Computed values

the gas-phase reaction MoF4 + H2 → MoHF3 + HF by r²SCAN-D4//PBE0-D3(BJ) (remark: not checked against measurements) → molar enthalpy of reaction, Δ_rH_m, at 298 K 76.5 kJ mol⁻¹
gas-phase reaction PEt3 + NH3 → PEt2(NH2) + C2H6 by PBE0-D3(BJ) (remark: not checked against measurements) → molar enthalpy of reaction, Δ_rH_m, at 298 K -18.0 kJ mol⁻¹, ΔrS(298 K, 1 bar) 12 J/(mol K)
O-transfer channel of the gas-phase MoO3 + CO reaction leading to MoO2 + CO2 by PW6B95-D3(BJ)//ωB97X-D3(BJ) (remark: the same calculation in ωB97M-V missed its lab check on transition metals' reaction enthalpies) → H(products) − H(reactants) at 298 K 14.6 kJ mol⁻¹
the gas-phase reaction Be(NEt2)2 → BeH(NEt2) + EtN=CHMe by r²SCAN-D4//PBE0-D3(BJ) (remark: not checked against measurements) → molar enthalpy of reaction, Δ_rH_m, at 298 K 171.4 kJ mol⁻¹
the gas-phase reaction Ge(OtBu)4 + HF → GeF(OtBu)3 + tBuOH by PBE0-D3(BJ) (remark: not checked against measurements) → molar enthalpy of reaction, Δ_rH_m, at 298 K -21.1 kJ mol⁻¹, ΔrS(298 K, 1 bar) 66 J/(mol K)
gas-phase reaction Zn(NEtMe)2 + H2O → Zn(NEtMe)(OH) + HNEtMe by CCSD(T)//PBE0-D3(BJ) (remark: not checked against measurements) → molar enthalpy of reaction, Δ_rH_m, at 298 K -12.6 kJ mol⁻¹
gas-phase reaction MoO2Br2 → MoOBr2 + O by rev-vdW-DF2//PBE0-D3(BJ) (remark: not checked against measurements) → 298 K enthalpy of reaction 672.8 kJ mol⁻¹
the gas-phase reaction Al(CH3CH(CH3)O)(CH3)2 + B(OH)(OSiH3)2 → Al(OB(OSiH3)2)(CH3)2 + CH3CH(CH3)OH, second reactant: a molecular model of boron's hydroxyl; surface modeled: silica by PBE0-D3(BJ)//ωB97X-D3(BJ) (remark: not checked against measurements; the pair has a much lower bound form, so the molecule may stay on the site instead; the new group bends back onto the metal, which a surface may not allow) → H(products) − H(reactants) at 298 K -16.9 kJ mol⁻¹
the gas-phase reaction SiCl3(CH2CH2CH3) + SiH(OSiH3)3 → Si(OSiH3)3(SiCl2(CH2CH2CH3)) + HCl, second reactant: a molecular model of a hydride; surface modeled: silica by r²SCAN-D4//ωB97X-D3(BJ) (remark: not checked against measurements) → H(products) − H(reactants) at 298 K 102.2 kJ mol⁻¹
the gas-phase addition MoO2Cl2 + NH3 → MoO(NH2)(OH)Cl2 by PBE0-D3(BJ)//ωB97X-D3(BJ) (remark: not checked against measurements) → H(products) − H(reactants) at 298 K 21.1 kJ mol⁻¹
gas-phase reaction GeH3(hmds) → GeH2 + SiMe3(NHSiMe3), hmds: bis(trimethylsilyl)amido by ωB97M(2)//PBE0-D3(BJ) (remark: not checked against measurements) → molar enthalpy of reaction, Δ_rH_m, at 298 K 160.6 kJ mol⁻¹
the gas-phase protolysis TaCl5 + N2H4 → Ta(NH2NH)Cl4 + HCl by PBE0-D3(BJ)//ωB97X-D3(BJ) (remark: the same calculation in ωB97M-V missed its lab check on transition metals' reaction enthalpies) → H(products) − H(reactants) at 298 K -23.0 kJ mol⁻¹
protonolysis reaction Ir(CH2CHCH2)(CO)3(g) + HI(g) → IrI(CO)3(g) + CH3CHCH2(g) by r²SCAN-D4//ωB97X-D3(BJ) (remark: the same calculation in ωB97M-V missed its lab check on transition metals' reaction enthalpies) → H(products) − H(reactants) at 298 K -85.2 kJ mol⁻¹
the gas-phase reaction Fe(iPr-amd)3 + H2O → Fe(OH)(iPr-amd)2 + HiPr-amd, iPr-amd: N,N'-diisopropylacetamidinato by PBE0-D3(BJ) (remark: not checked against measurements; a ground state's spin is unsure) → molar enthalpy of reaction, Δ_rH_m, at 298 K 4.0 kJ mol⁻¹, ΔrS(298 K, 1 bar) 92 J/(mol K)
gas-phase reaction AlMe2(OtBu) → AlMe2(OH) + Me2C=CH2 by ωB97M(2)//PBE0-D3(BJ) (remark: not checked against measurements) → molar enthalpy of reaction, Δ_rH_m, at 298 K 59.5 kJ mol⁻¹
the gas-phase reaction ZrCl3(OiPr) → ZrHCl3 + Me2CO by CCSD(T)//PBE0-D3(BJ) (remark: not checked against measurements) → molar enthalpy of reaction, Δ_rH_m, at 298 K 263.9 kJ mol⁻¹